Si on Hf's site next to Sn on Hf's site in monoclinic HfO2 (space group P21/c) (charge +1, spin 1/2, about C1 symmetry, nucleus: Hf with 7 O at 2.04 to 2.21 Å, 2.18 Å from the atom with the most spin) was studied in PBEsol on HSE06 geometries, where its net spin on the atom (in its Voronoi cell) equals -0.008 electrons. F on O's site next to a vacancy of O in ZrSiO4 (space group I41/amd) (charge 0, spin 1/2, about Cs symmetry, nucleus: Zr with 7 O at 2.08 to 2.29 Å and 1 F at 2.09 Å, 4.37 Å from the atom with the most spin) was studied in PBEsol on HSE06 geometries (remark: this charge is never the stable one), where its net spin on the atom (in its Voronoi cell) equals 0.007 electrons. Within r2SCAN on HSE06 geometries, As on Si's site next to Sn on Si's site in alpha-quartz SiO2 (space group P3221) (charge 0, spin 1/2, about C1 symmetry, nucleus: Si with 4 O at 1.61 to 1.62 Å, 3.15 Å from the atom with the most spin) (remark: this charge is never the stable one) is found to have a net spin on the atom (in its Voronoi cell) of 0.010 electrons. Substitutional Pt neighboring substitutional Te in Si (charge +1, spin 1/2, about Cs symmetry, nucleus: Si with 4 Si at 2.35 to 2.36 Å, 5.88 Å from the atom with the most spin, mean of 2 alike) was studied in PBEsol on HSE06 geometries, where its net spin on the atom (in its Voronoi cell) equals 0.028 electrons. P at the Ge position neighboring Sb at the Si position in zinc-blende Si0.5Ge0.5 (space group F-43m, no. 216) (an ordered alloy, charge +1, spin 1/2, about C3v symmetry, nucleus: Si with 4 Ge at 2.40 Å, 10.25 Å from the atom with the most spin, mean of 3 alike) was studied in PBEsol on HSE06 geometries, where its net spin on the atom (in its Voronoi cell) equals 0.009 electrons. Si on Zr's site next to Ti on Zr's site in monoclinic ZrO2 (space group P21/c) (charge +1, spin 1/2, about C1 symmetry, nucleus: Si with 4 O at 1.64 to 1.68 Å, part of the defect, 2.83 Å from the atom with the most spin) was studied in DFT-HSE06 (remark: a lower, rearranged state exists), where its net spin on the atom (in its Voronoi cell) equals -0.005 electrons, its net s spin on the atom (in its PAW sphere) equals -0.002 electrons, its net p spin on the atom (in its PAW sphere) equals -0.004 electrons and its net d spin on the atom (in its PAW sphere) equals 0.001 electrons. Be on Si's site next to vanadium (V, which isn't a vacancy) on Si's site in 4H-SiC (space group P63mc) (4H polytype, charge -2, spin 1/2, on the hexagonal site of Si and the quasi-cubic site of Si, about Cs symmetry, nucleus: V with 4 C at 1.85 to 2.09 Å, part of the defect and with the most spin) was studied in PBEsol on HSE06 geometries, where its net spin on the atom (in its Voronoi cell) equals 0.915 electrons. Within DFT-HSE06, F on O's site next to Y on Hf's site in HfZrO4 (space group Pc) (polar orthorhombic phase, Hf and Zr in alternate (001) planes, charge +1, spin 1/2, on the O site with 2 Hf and 1 Zr at a mean 2.11 Å, about C1 symmetry, nucleus: Y with 1 F at 2.20 Å and 6 O at 2.20 to 2.35 Å, part of the defect, 2.35 Å from the atom with the most spin) (remark: a lower, rearranged state exists) is found to have a net spin on the atom (in its Voronoi cell) of -0.002 electrons, a net d spin on the atom (in its PAW sphere) of -0.003 electrons and a net f spin on the atom (in its PAW sphere) of 0.001 electrons. As at the Ge position neighboring Si at the Ge position in rutile GeO2 (space group P42/mnm, no. 136) (charge 0, spin 1/2, about C2v symmetry, nucleus: Si with 6 O at 1.78 to 1.86 Å, part of the defect, 2.86 Å from the atom with the most spin) was studied in PBEsol on HSE06 geometries (remark: this charge is never the stable one), where its net spin on the atom (in its Voronoi cell) equals 0.007 electrons. Within PBEsol on HSE06 geometries, P at the Si position neighboring Ti at the Si position in beta-Si3N4 (charge -2, spin 1/2, about C1 symmetry, nucleus: Si with 4 N at 1.68 to 1.75 Å, 3.1 Å from the atom with the most spin, the higher in isotropic coupling's size of 2 such) is found to have a net spin on the atom (in its Voronoi cell) of 0.009 electrons. Within PBEsol on HSE06 geometries, Ca at the Y position neighboring F at the O position in C-type Y2O3 (charge -1, spin 1/2, on the Y site with 6 O at a mean 2.28 Å, about C1 symmetry, nucleus: Y with 6 O at 2.24 to 2.38 Å, 3.82 Å from the atom with the most spin) is found to have a net spin on the atom (in its Voronoi cell) of 0.125 electrons. Cd at the Ga position neighboring Si at the Ga position in GaN (charge +1, spin 1/2, about C1 symmetry, nucleus: Cd with 4 N at 2.13 to 2.27 Å, part of the defect, 2.27 Å from the atom with the most spin) was studied in DFT-HSE06, where its net spin on the atom (in its Voronoi cell) equals 0.042 electrons, its net s spin on the atom (in its PAW sphere) equals -0.017 electrons, its net p spin on the atom (in its PAW sphere) equals 0.024 electrons, its net d spin on the atom (in its PAW sphere) equals 0.041 electrons and its net f spin on the atom (in its PAW sphere) equals 0.003 electrons. Substitutional C neighboring substitutional N in Ge (at the measured lattice, charge -2, spin 1/2, about C1 symmetry, nucleus: Ge with 3 Ge at 2.49 to 2.54 Å, 3.22 Å from the atom with the most spin) was studied in DFT-HSE06 (remark: probably depends on the cell's size), where its net spin on the atom (in its Voronoi cell) equals 0.135 electrons, its net s spin on the atom (in its PAW sphere) equals 0.039 electrons, its net p spin on the atom (in its PAW sphere) equals 0.049 electrons and its net d spin on the atom (in its PAW sphere) equals 0.001 electrons. Al at the Sn position neighboring N at the O position in rutile SnO2 (space group P42/mnm, no. 136) (charge -1, spin 1/2, about C2v symmetry, nucleus: Sn with 6 O at 2.04 to 2.07 Å, 4.78 Å from the atom with the most spin) was studied in DD-PBE0 on HSE06 geometries, where its net spin on the atom (in its Voronoi cell) equals -0.001 electrons. Within r2SCAN on HSE06 geometries, substitutional Li in C (space group Fd-3m, no. 227) (charge -2, spin 1/2, about C3v symmetry, nucleus: C with 3 C at 1.47 to 1.50 Å and 1 Li at 1.70 Å, 2.8 Å from the atom with the most spin, mean of 3 alike) is found to have a net spin on the atom (in its Voronoi cell) of 0.077 electrons. Within PBEsol on HSE06 geometries, Hf on Al's site next to Zr on Al's site in wurtzite AlN (space group P63mc) (charge -1, spin 1/2, about Cs symmetry, nucleus: Zr with 5 N at 2.11 to 2.67 Å, part of the defect and with the most spin) is found to have a net spin on the atom (in its Voronoi cell) of 0.307 electrons. Y on Al's site next to Y on Al's site in alpha-Al2O3 (space group R-3c) (charge +2, spin 1, about C1 symmetry, nucleus: Y with 8 O at 2.07 to 2.99 Å, part of the defect, 4.27 Å from the atom with the most spin) was studied in DD-PBE0 on HSE06 geometries, where its net spin on the atom (in its Voronoi cell) equals 0.014 electrons. Vanadium at the Ga position in GaAs (charge -1, spin 3/2, about C3v symmetry, nucleus: As with 4 Ga at 2.44 to 2.45 Å, 6.31 Å from the atom with the most spin, mean of 3 alike) was studied in DFT-HSE06, where its net spin on the atom (in its Voronoi cell) equals 0.009 electrons, its net s spin on the atom (in its PAW sphere) equals 0.002 electrons and its net p spin on the atom (in its PAW sphere) equals 0.004 electrons. Si at the Ga position neighboring a P monovacancy in GaP (charge -1, spin 1/2, about C1 symmetry, nucleus: Ga with 3 P at 2.40 to 2.55 Å and 1 Ga at 2.69 Å, 3.45 Å from the atom with the most spin) was studied in r2SCAN on HSE06 geometries (remark: a lower, rearranged state exists), where its net spin on the atom (in its Voronoi cell) equals 0.044 electrons. N at the O position neighboring N at the O position in hafnon (HfSiO4) (charge +1, spin 1/2, about C1 symmetry, nucleus: Si with 3 O at 1.60 to 1.61 Å and 1 N at 1.78 Å, 1.78 Å from the atom with the most spin) was studied in DFT-HSE06 (remark: a lower, rearranged state exists), where its net spin on the atom (in its Voronoi cell) equals 0.010 electrons, its net s spin on the atom (in its PAW sphere) equals -0.003 electrons, its net p spin on the atom (in its PAW sphere) equals -0.004 electrons and its net d spin on the atom (in its PAW sphere) equals 0.005 electrons.